Simulation summary

* TaNbN2 (Imm2): PW91 mean electron mass 0.48 electron masses
* ScLuAl$_2$O$_6$ (Pmma): GGA-PBE mean electron mass 1.60 electron masses